Computed values

r2SCAN+rVV10 run on MnNi2Bi intermetallic (#225) finished: largest atomic magnetic moment = 3.96 μ_B, saturation magnetisation μ_0M_s = 0.89 T, magnitude of the spin polarization at the Fermi level = 24 %, energy advantage of parallel spin alignment over the best alternative arrangement = 21 meV per magnetic atom
r2SCAN+rVV10 run on Pr2PdGeRu2O12 (P312) (remark: 4f moments left out) finished: largest atomic magnetic moment = 1.57 μ_B, saturation magnetisation μ_0M_s = 0.00 T, energy advantage of parallel spin alignment over the best alternative arrangement = -15 meV per magnetic atom
DFT-r2SCAN run on Hf3Fe6H8 (I41/a) finished: largest atomic magnetic moment = 2.59 μ_B, saturation magnetisation μ_0M_s = 1.26 T, magnitude of the spin polarization at the Fermi level = 11 %, energy advantage of parallel spin alignment over the best alternative arrangement = 110 meV per magnetic atom
r2SCAN+rVV10 run on MnAuNbS4 (manganese gold niobium sulfide) (#156) finished: largest atomic magnetic moment = 3.15 μ_B, saturation magnetisation μ_0M_s = 0.00 T, magnitude of the spin polarization at the Fermi level = 0.00 %, energy advantage of parallel spin alignment over the best alternative arrangement = -6 meV per magnetic atom
DFT-r2SCAN run on U3N5 (uranium nitride) (#14) finished: largest atomic magnetic moment = 0.98 μ_B, saturation magnetisation μ_0M_s = 0.30 T, energy advantage of parallel spin alignment over the best alternative arrangement = 1 meV per magnetic atom
DFT-r2SCAN run on Fe2Mn2HoSmGe2C2 (#8) (remark: 4f moments left out) finished: largest atomic magnetic moment = 2.52 μ_B, saturation magnetisation μ_0M_s = 0.00 T, magnitude of the spin polarization at the Fermi level = 0.00 %
r2SCAN+U+rVV10 run on NiMo2O7 (nickel molybdenum oxide) (#52) (remark: the magnetic order is undecided) finished: largest atomic magnetic moment = 1.69 μ_B, saturation magnetisation μ_0M_s = 0.00 T, energy advantage of parallel spin alignment over the best alternative arrangement = 0.0 meV per magnetic atom
r2SCAN+U run on ZnNi2GeO5 (Imma) finished: largest atomic magnetic moment = 1.68 μ_B, saturation magnetisation μ_0M_s = 0.13 T, energy advantage of parallel spin alignment over the best alternative arrangement = -57 meV per magnetic atom
r2SCAN+rVV10 run on MgNi2Bi intermetallic (#147) (remark: the magnetic order is undecided) finished: largest atomic magnetic moment = 0.81 μ_B, saturation magnetisation μ_0M_s = 0.13 T, magnitude of the spin polarization at the Fermi level = 39 %, energy advantage of parallel spin alignment over the best alternative arrangement = 0.0 meV per magnetic atom
DFT-r2SCAN run on MgCoC (P3m1) (remark: the magnetic order is undecided) finished: largest atomic magnetic moment = 1.93 μ_B, saturation magnetisation μ_0M_s = 0.46 T, magnitude of the spin polarization at the Fermi level = 52 %, energy advantage of parallel spin alignment over the best alternative arrangement = 0.0 meV per magnetic atom
r2SCAN+rVV10 run on BiSc2F3 (bismuth scandium fluoride) (#129) (remark: the magnetic order is undecided) finished: largest atomic magnetic moment = 0.41 μ_B, saturation magnetisation μ_0M_s = 0.00 T, magnitude of the spin polarization at the Fermi level = 0.00 %, energy advantage of parallel spin alignment over the best alternative arrangement = -3 meV per magnetic atom
r2SCAN+U run on NiGeWO6 (#13) finished: largest atomic magnetic moment = 1.70 μ_B, saturation magnetisation μ_0M_s = 0.00 T, energy advantage of parallel spin alignment over the best alternative arrangement = -8 meV per magnetic atom
DFT-r2SCAN run on Co7Ge (Cmce) finished: largest atomic magnetic moment = 1.89 μ_B, saturation magnetisation μ_0M_s = 1.60 T, magnitude of the spin polarization at the Fermi level = 64 %, energy advantage of parallel spin alignment over the best alternative arrangement = 141.5 meV per magnetic atom
DFT-r2SCAN run on ordered PrMn2Ge0.25Si0.75C (#99) (remark: 4f moments left out) finished: largest atomic magnetic moment = 2.89 μ_B, saturation magnetisation μ_0M_s = 0.00 T, magnitude of the spin polarization at the Fermi level = 0.00 %, energy advantage of parallel spin alignment over the best alternative arrangement = -122 meV per magnetic atom
r2SCAN+rVV10 run on Ga2TaTe5 (gallium tantalum telluride) (#2) (remark: the magnetic order is undecided) finished: largest atomic magnetic moment = 0.14 μ_B, saturation magnetisation μ_0M_s = 0.01 T, magnitude of the spin polarization at the Fermi level = 51 %, energy advantage of parallel spin alignment over the best alternative arrangement = 1 meV per magnetic atom
DFT-r2SCAN run on Hf3O5 (hafnium oxide) (#9) (remark: the magnetic order is undecided) finished: largest atomic magnetic moment = 0.34 μ_B, saturation magnetisation μ_0M_s = 0.03 T, magnitude of the spin polarization at the Fermi level = 33 %
DFT-r2SCAN run on Li2MnN2 (lithium manganese nitride) (#72) finished: largest atomic magnetic moment = 1.55 μ_B, saturation magnetisation μ_0M_s = 0.00 T
DFT-r2SCAN run on AcFe2Ge2 (actinium iron germanide) (#139) finished: largest atomic magnetic moment = 2.74 μ_B, saturation magnetisation μ_0M_s = 0.00 T, magnitude of the spin polarization at the Fermi level = 0.00 %, energy advantage of parallel spin alignment over the best alternative arrangement = -41 meV per magnetic atom
r2SCAN+U run on dititanium trioxide (Ti2O3) (#5) finished: largest atomic magnetic moment = 0.65 μ_B, saturation magnetisation μ_0M_s = 0.00 T, energy advantage of parallel spin alignment over the best alternative arrangement = -10.7 meV per magnetic atom
r2SCAN+rVV10 run on ScTi3Sb4 (scandium titanium antimonide) (#166) (remark: the magnetic order is undecided) finished: largest atomic magnetic moment = 0.17 μ_B, saturation magnetisation μ_0M_s = 0.00 T, magnitude of the spin polarization at the Fermi level = 0.00 %, energy advantage of parallel spin alignment over the best alternative arrangement = 0.0 meV per magnetic atom
DFT-r2SCAN run on Cu7MnFe10O24 (copper manganese iron oxide) (#12) finished: largest atomic magnetic moment = 3.79 μ_B, saturation magnetisation μ_0M_s = 0.00 T, energy advantage of parallel spin alignment over the best alternative arrangement = -230 meV per magnetic atom
r2SCAN+U run on Y3TiO6 (yttrium titanium oxide) (#36) finished: largest atomic magnetic moment = 0.64 μ_B, saturation magnetisation μ_0M_s = 0.00 T, energy advantage of parallel spin alignment over the best alternative arrangement = -5 meV per magnetic atom
r2SCAN+rVV10 run on Ni2Cr2Se5 (nickel chromium selenide) (#194) finished: largest atomic magnetic moment = 2.86 μ_B, saturation magnetisation μ_0M_s = 0.00 T, magnitude of the spin polarization at the Fermi level = 0.00 %, energy advantage of parallel spin alignment over the best alternative arrangement = -103 meV per magnetic atom
r2SCAN+U run on IrV2O5 (iridium vanadium oxide) (#1) finished: largest atomic magnetic moment = 1.53 μ_B, saturation magnetisation μ_0M_s = 0.55 T, energy advantage of parallel spin alignment over the best alternative arrangement = 13 meV per magnetic atom
r2SCAN+rVV10 run on Gd2SnO4 (gadolinium tin oxide) (#15) (remark: the magnetic order is undecided) finished: largest atomic magnetic moment = 6.87 μ_B, saturation magnetisation μ_0M_s = 0.00 T, energy advantage of parallel spin alignment over the best alternative arrangement = -3 meV per magnetic atom
DFT-r2SCAN run on Y3In5S12 (P2/c) finished: largest atomic magnetic moment = 0.31 μ_B, saturation magnetisation μ_0M_s = 0.00 T, energy advantage of parallel spin alignment over the best alternative arrangement = -92 meV per magnetic atom
r2SCAN+U run on CuFeSc2O5 (copper iron scandium oxide) (#51) finished: largest atomic magnetic moment = 3.63 μ_B, saturation magnetisation μ_0M_s = 0.00 T, energy advantage of parallel spin alignment over the best alternative arrangement = -216 meV per magnetic atom
DFT-r2SCAN run on V4Nb4Sr5Na3O24 (#5) finished: largest atomic magnetic moment = 0.89 μ_B, saturation magnetisation μ_0M_s = 0.12 T, magnitude of the spin polarization at the Fermi level = 100 %, energy advantage of parallel spin alignment over the best alternative arrangement = 9 meV per magnetic atom
DFT-r2SCAN run on Fe3N3H2 (#2) finished: largest atomic magnetic moment = 3.01 μ_B, saturation magnetisation μ_0M_s = 0.00 T
r2SCAN+rVV10 run on Gd2PdAuSe5 (gadolinium palladium gold selenide) (#14) (remark: the magnetic order is undecided) finished: largest atomic magnetic moment = 7.00 μ_B, saturation magnetisation μ_0M_s = 0.00 T, magnitude of the spin polarization at the Fermi level = 0.00 %, energy advantage of parallel spin alignment over the best alternative arrangement = -3 meV per magnetic atom
r2SCAN+rVV10 run on FeTa3N6 (iron tantalum nitride) (#206) finished: largest atomic magnetic moment = 3.75 μ_B, saturation magnetisation μ_0M_s = 0.00 T, energy advantage of parallel spin alignment over the best alternative arrangement = -55 meV per magnetic atom
OFR2 run on CoPd intermetallic (#187) finished: largest atomic magnetic moment = 2.01 μ_B, saturation magnetisation μ_0M_s = 1.00 T, magnitude of the spin polarization at the Fermi level = 72 %, energy advantage of parallel spin alignment over the best alternative arrangement = 136 meV per magnetic atom; vs experiment: CoPd (phase not stated): ordered moment = 1.97 μB (for Co, neutron diffraction); CoPd (Fm-3m): saturation moment per atom = 1.16 μB (extrapolated to 0 K and infinite field, magnetic induction)